crystal  symmetry  case  theory  remark  result
Si  -  complex of a hydrogen interstitial and substitutional tin, charge 0, spin 1/2, about C3v symmetry, nucleus: Sn with 4 Si at 2.55 to 2.83 Å, part of the defect and with the most spin  HSE  this charge is never the stable one; sensitive to the k-mesh; the isotropic part lacks core polarization  tin-119 hyperfine tensor eigenvalue with the smallest absolute value -1297 MHz; principal ¹¹⁹Sn hyperfine coupling constant of intermediate magnitude -1297 MHz; principal ¹¹⁹Sn hyperfine coupling constant of largest magnitude -2164 MHz
CH₂CHCHCCH₂ adspecies on the Si-terminated (011) surface of PtSi (cell axes b < a < c)  -  -  detailed balance with unit sticking on rev-vdW-DF2  this method missed its lab check on binding energies  log10 k_des(200 °C) in s⁻¹ -11.4; log10 k_des(300 °C) in s⁻¹ -6.2; log10 k_des(400 °C) in s⁻¹ -2.6
aqueous etch step in which HF plus H₃O⁺ breaks the Si-O bond of Si(OH)₂F-OH  -  3 further explicit waters, etchant at 1 mol/L, its parts already together, associative path  ωB97M-V/C-PCM//B3LYP-D4  this method missed its lab check; the change with temperature is unreliable  per-bond log10 TST rate (rate in s⁻¹) for 1 M preassociated etchant at T = 80 °C 3.1
two-Al-backed O dangling-bond trap near the amorphous Al₂O₃/single-layer MoS₂ interface  -  1.2 Å into the amorphous Al2O3 from interface 1  HISS  one site in one model; a metastable level in HSE06; the same calculation in HSE06 missed its lab check  E_t − E_V (0/-1, ML MoS₂) 0.34 eV
the aqueous equilibrium [SiO(OH)3]⁻ + C3H6O3 ⇌ [Si(C3H4O3)(OH)3]⁻ + H2O  -  ligand, in any protonation state: L-lactate  ωB97M-V/SMD//B3LYP-D4 with 12 explicit outer waters plus a DLPNO-CCSD(T) correction found without them  not checked against measurements, and ωB97M-V/SMD's mean absolute error on binding constants is 1.8 log units  logarithm of the equilibrium constant (log_10 K) at 25 °C 6.2
bare W(110)  -  reaction MoCl5 → MoCl4* + Cl* (dissociative adsorption), 1.13 nm² cell  r2SCAN+rVV10  not checked against measurements  ΔE_ads before reaction (negative if bound) -6.79 eV; reaction energy with the separated reactants as the zero of energy, to the product -7.04 eV; reaction energy relative to the separated reactants, product at the best site found -7.80 eV
Mo  Im-3m  Mo-site Bi at the energy barrier top for 1/2[1-11] shear on (110)  r²SCAN  -  net atomic charge of Bi from Bader analysis, site nearest the fault plane -0.38 e; d_min(Bi–X) at the site nearest the fault plane, X = any neighboring atom 2.806 Å; Bader charge of Bi far from the fault -0.39 e; Bi nearest-neighbour distance far from the fault plane 2.818 Å; relaxation volume Ω_rel in the bulk-like region distant from the fault 7.0 Å³
zinc-blende BP  F-43m  aluminum interstitial, charge +3, no free-carrier scattering  HSE06 (partly with r2SCAN force constants) + T-matrix and Boltzmann transport  the same calculation in r2SCAN missed its lab check on dopants that give free carriers; from a small supercell, whose images affect the defect strongly  concentration of defects at which the phonon thermal conductivity at 300 K falls by 10% 5.9e+18 cm^-3; concentration of defects at which the phonon thermal conductivity at 300 K falls by 50% 9.2e+19 cm^-3